Computed values

Fe_6 on hydroxylated monoclinic HfO2(-111), terminal OH density 2.3 nm⁻², bridging OH density 2.3 nm⁻², best structure from the search, no reaction with the substrate by HSE06+D3(BJ)//r²SCAN+rVV10 (remark: the same calculation in r2SCAN+rVV10 missed its lab check; rests on an intact structure that is metastable against reacting with the surface; the program warned about an electronic state) → binding energy per atom relative to isolated adatoms (positive = bound) 0.62 eV, binding energy per atom relative to free atoms (positive = bound) 2.24 eV, binding energy relative to separate adsorbed clusters of 4 and 2 atoms (positive if bound) 1.59 eV
regular Si-N bond close to the interface between nitrided SiO2 and polar-face 4H-SiC, 0.3 Å into the amorphous SiO2 from interface 1, the Si face, (0001), of 4H-SiC against nitrided SiO2, total charge 0, reaction: Si-N + HF → Si-F + H-N by r2SCAN (remark: one path at one site in one model; an end point may not be fully relaxed; not checked against measurements) → EFS − E(site⁰) − E(HF, gas) 0.86 eV
V_O–2F cluster near the Al2O3/4H-SiC(0001) heterointerface, 0.8 Å into a-Al2O3 from interface 1 (a-Al2O3 on Si-face (0001) 4H-SiC) by HSE06 (remark: one site in one model; a lower structure may be missing; includes a wider rearrangement of the stack; not checked against measurements) → binding energy (positive if bound) relative to 2 free F atoms (Fermi level at the VBM of 4H-SiC) 8.49 eV
CdSe in P6_3mc, wurtzite-type, stretched along [10-10] with transverse and shear stresses relaxed to zero by r2SCAN → strain perpendicular to both the pulling direction and [-12-10] at 1% axial extension -0.2 %, strain perpendicular to both the pulling direction and [-12-10] at 2.5% axial extension -0.6 %, strain perpendicular to both the pulling direction and [-12-10] at 5% axial extension -1.4 %, strain perpendicular to both the pulling direction and [-12-10] at 7.5% axial extension -2.2 %, strain perpendicular to both the pulling direction and [-12-10] at 10% axial extension -3.1 %, strain perpendicular to both the pulling direction and [-12-10] at 12.5% axial extension -4.1 %
W self-diffusion along the coincidence interface of W(001) with TiN(001), matched at 8:9 surface cells, rotated by 45°, TiN strained by -0.2% and -0.2% by RPBE (remark: the same calculation in r2SCAN missed its lab check; an idealized interface; may depend on the cell's width) → W SIA migration energy along [010] 2.55 eV, W SIA migration energy along [-100] 2.55 eV
SiH3Cl* → SiH3* + Cl* step on CoSi2(111) with Si termination and 9.9 Cl per nm² preadsorbed, A = 1.12 nm² by harmonic transition-state theory on optB88-vdW//rev-vdW-DF2 (remark: the same calculation in rev-vdW-DF2 missed its lab check on clean surfaces' barriers; the surface itself rearranges; the layer has a lower arrangement that the search missed; the saddle has no imaginary mode on a rigid slab; the layer rearranges into a higher form than its reference, and a lower one may exist; may include a further rebuilding of the surface; DFT didn't follow the whole path) → decadic logarithm of the forward rate coefficient in s⁻¹ at 200 °C -33.3, decadic logarithm of the forward rate coefficient in s⁻¹ at 300 °C -25.8, decadic logarithm of the forward rate coefficient in s⁻¹ at 400 °C -20.5
OsAl in Pm-3m, Mo on Os's site by optB86b-vdW on r²SCAN geometries (remark: not checked against measurements) → Mo impurity formation energy, referenced to bulk Mo and bulk Os 0.81 eV
hydroxylated α-Al2O3(0001), with 15.3 bridging OH per nm², surface O atom (bonded to H and 2 Al, and to Al of the adsorbate; donating 2 H bonds to O; 0.2 Å above the adsorbate-free surface's top heavy atom) beside intact adsorbed Al(NMe2)3, coverage 0.73 per nm² by r²SCAN+rVV10 → d(O–H) 0.99 Å, shortest O-Al bond distance 1.91 Å, longest O–Al bond length 2.26 Å, d(O–Al_ads) 1.89 Å, H···O length of the shortest donated hydrogen bond 1.96 Å
atomic H on Si-terminated tetragonal MoSi2(112) with 2.4 (CH3)3CN per nm² preadsorbed, A = 1.65 nm² by r²SCAN+rVV10//rev-vdW-DF2 (remark: the same calculation in rev-vdW-DF2 missed its lab check on clean surfaces; the clean surface's cell may differ in width) → change in adsorption energy relative to the clean surface (positive = weaker binding) -0.10 eV
rocksalt MgO, Cu_{Mg} defect, charge 0, spin 1/2, about D4h symmetry, nucleus: Mg with 6 O at 2.09 to 2.17 Å, 4.2 Å from the atom with the most spin, mean of 2 alike by DD-PBE0 on HSE06 geometries (remark: the isotropic part lacks core polarization) → ²⁵Mg isotropic hyperfine coupling constant -1.25 MHz, b(²⁵Mg) = (A∥ − a)/2 -0.23 MHz
a-HfO2/a-InGaZn4O7 stack, O vacancy with added H (charge +3; 1.0 Å into the amorphous HfO2 from the interface; nearest its centre are H at 0.0 Å, O at 1.0 Å and O at 1.7 Å) in a stack by PBEsol on HSE06 geometries (remark: atoms' shifts narrowly missed their lab check; one small model of the interface; includes a wider rearrangement of the stack; atoms move off their sites; the passivant doesn't stay bonded at the defect) → defect-induced O 1s core-level binding-energy shift without final-state effects, for an individual atom 1.0 Å from the defect centre 1.37 eV, defect-induced O 1s core-level binding-energy shift without final-state effects, for an individual atom 1.7 Å from the defect centre 0.48 eV, defect-induced Hf 4f core-level binding-energy shift without final-state effects, for an individual atom 2.5 Å from the defect centre 0.23 eV, defect-induced O 1s core-level binding-energy shift without final-state effects, for an individual atom 2.5 Å from the defect centre 0.43 eV, defect-induced Zn 2p core-level binding-energy shift without final-state effects, for an individual atom 2.5 Å from the defect centre 0.56 eV, defect-induced O 1s core-level binding-energy shift without final-state effects, for an individual atom 2.6 Å from the defect centre 0.47 eV
bare Co(0001), gain peak (mostly the N-H stretch of NH bonded to C and two Co) in the infrared difference spectrum (after less before, reacting groups only, field normal to the surface, 20 cm-1 line width) of the step aniline → NHPh* + H* (aniline dissociates at a bond to H), 0.8 nm² cell by r²SCAN+rVV10 (remark: such values missed their lab check in r2SCAN+rVV10; the product may have lower forms) → harmonic frequency 3358 cm⁻¹
reaction Al(CH3CH(CH2)CH3)3F* + ZrF3* → Al(CH3CH(CH2)CH3)2F* + Zr(CH3CH(CH2)CH3)F3* on Al-terminated D023-ZrAl3(110) by rev-vdW-DF2 (remark: the barrier may be too low, as DFT didn't follow the whole path) → stretched Al-C bond length in the TS geometry (bond breaking) 2.09 Å, C-Zr bond length in the transition state (forming bond) 2.78 Å, rigid-slab imaginary frequency at the first-order saddle point, given as a positive number 36 cm⁻¹, Bader charge on the adsorbate in the transition state (net) -1.94 e, change in forward activation energy on including zero-point energy 0.00 eV
Si(110) with an on-top H monolayer (one per top Si) plus an additional 2.4 HCl per nm², recoil ejection of SiHCl2 from the surface, kick along the outward normal to the group SiHCl2 as a whole, which has 1 Si-Si bond to the surface and whose Si lies 1.19 Å below the highest atom, 1.25 nm² cell at 0 K, one trajectory after a recoil of 6.352 eV, the departing fragment being the kicked atoms with any ligands that hung on them, less any that have broken away by r²SCAN molecular dynamics → total on-site magnetic moment of the departing fragment's atoms at 145.99 fs 0.00 μB, total on-site magnetic moment of the departing fragment's atoms at 187.79 fs 0.00 μB
bare Pt(111), C atom (in CH3; bonded to 3 H, and to Pt of the surface; one of 2 alike) of reacted GaMe3 (split into CH3Ga (on Pt) and 2 × CH3 (on Pt)), coverage 0.94 per nm² by PBEsol ΔSCF on r²SCAN+rVV10 geometries (remark: its lab check passed, but had no case like this; other products may be lower) → C 1s core-level binding energy (CLBE, Fermi-level reference, aligned to one measured peak) 283.03 eV
H-terminated diamond(111) (one H per surface C atom), band of the rock of CH3 bonded to N (mixed with the antisymmetric N-C stretch of CH3 bonded to N; the 3rd highest in wavenumber of 4 such; 6 modes per cell) at the reacting site after the step C-H* + Hf(NMe2)4 → C-Hf(NMe2)3* + HNMe2, simulation cell of 0.9 nm² by r²SCAN+rVV10 (remark: the product may have lower forms) → intensity-weighted average harmonic wavenumber 1076 cm⁻¹, harmonic band position after H → D exchange 828 cm⁻¹
β-Ga2O3 in C2/m, Ca on Ga's site next to Fe on Ga's site, charge -1, spin 5/2, on the Ga site with 6 O at a mean 2.00 Å and the Ga site with 6 O at a mean 2.00 Å, about C1 symmetry, nucleus: Ga with 4 O at 1.80 to 1.86 Å, 3.33 Å from the atom with the most spin by r²SCAN on HSE06 geometries (remark: the isotropic part lacks core polarization; in a test radical the isotropic part was over 25% off the all-electron value) → ⁶⁹Ga isotropic hyperfine coupling 15.8 MHz, b(⁶⁹Ga) (axial hf term, A∥ = a + 2b) 1.26 MHz
HCO/Ir(211) precovered with hfac at a density of 1.6 nm⁻², 1.82 nm² cell, hfac: hexafluoroacetylacetonate by RPBE//rev-vdW-DF2 (remark: the same calculation in rev-vdW-DF2 missed its lab check on clean surfaces) → formation energy taking CH4(g), H2O(g) and H2(g) as reference states 1.22 eV
coherently strained Al0.25Ga0.75N on GaN(0001), added O atom (bonded to 4 Ga at 2.03 to 2.06 Å; 1.6 Å into the GaN from the interface at the Ga face (0001) of GaN) at an N vacancy with added O (charge +1; 1.6 Å into the GaN from the interface at the Ga face (0001) of GaN) in a stack by HSE06 ΔSCF (remark: atoms' shifts narrowly missed their lab check; one small model of the interface; the alloy is an ordered stand-in) → oxygen 1s core-electron binding energy (ref. GaN VBM, single-line experimental calibration) 530.28 eV
decomposition of adsorbed BH2N(C(CH3)(NCH3))(CH3) to adsorbed BHN(C(CH3)(NCH3))(CH3) and adsorbed H over Ni(111) by harmonic transition-state theory on RPBE//rev-vdW-DF2 → log10 of the reaction probability per incident gas molecule at 300 °C -2.2
Si2CN4 in Aea2, Ba_{Si} defect, using elemental reference phases for the atomic chemical potentials by r²SCAN with HSE06 band edges (remark: not converged with the cell's size; not checked against measurements) → defect formation enthalpy with the Fermi energy at midgap 2.35 eV, energetically most favorable charge state, Fermi level halfway between VBM and CBM -2 e
2H-AlN, Mg_{Al}–Zr_{Al} complex, charge -1, spin 1/2, about Cs symmetry, nucleus: Al with 4 N at 1.83 to 1.90 Å, 3.13 Å from the atom with the most spin, mean of 2 alike by r²SCAN on HSE06 geometries (remark: the isotropic part lacks core polarization) → isotropic component of the aluminum-27 hyperfine interaction 8.29 MHz, ²⁷Al anisotropic hyperfine constant b (A∥ = a + 2b) 1.06 MHz
free-standing (101) slab of tetragonal (P42/nmc) ZrO2 with 6 cation layers, indexed on a 3.6 × 3.6 × 5.2 Å cell, with 2 H2O taken up on each face, doped with 1 Al for Zr and 1 interstitial H per 45 Å² cell, dopants in the second cation layer by r²SCAN+rVV10 (remark: not checked against measurements; sensitive to the arrangement of H; the k-mesh can miss a band edge) → dopant-side surface ionization potential 6.71 eV, ionisation energy of the far face 6.80 eV, EA (surface nearest the dopants) 2.16 eV, electron affinity of the far surface 2.25 eV, calculated E_gap (counting any surface states) 4.55 eV
amorphous In-Ga-Zn oxide (In:Ga:Zn = 1:2:1), O atom (of a hydroxyl; neighbours Ga at 1.93 Å (which has 5 O), Ga at 1.93 Å (4 O); H at 0.970 Å; 0.97 Å from the defect) at interstitial H (charge +1; as a hydroxyl; nearest metals Ga at 2.5 Å, Ga at 2.5 Å, Zn at 2.9 Å, In at 3.0 Å and In at 4.0 Å) by LAK ΔSCF on r²SCAN geometries (remark: a learned potential made the glass; includes a lasting rearrangement of the glass; without the cell's charged background, about 0.2 eV higher per unit of positive charge) → O 1s XPS binding energy shift vs. the mean over O atoms in the defect-free film 2.23 eV